First-principles data

formula; symmetry; system; functional; total energy per atom referenced to zero strain [meV atom⁻¹]; average in-plane stress (tensile positive) [GPa]
Cs4Cu3Ag; Pmm2; +2% biaxial strain in the (001) plane; PET-OMat-S (machine-learned potential); 1.580; 0.299